Simulation summary

When TiNb<sub>2</sub>Mo in F-43m is calculated with DFT-r2SCAN, the density is 8.09 g/cm³, the energy above competing phases is 78 meV/atom, the cohesive energy is 5.79 eV/atom and the states at Fermi level is 1.44 per eV per atom.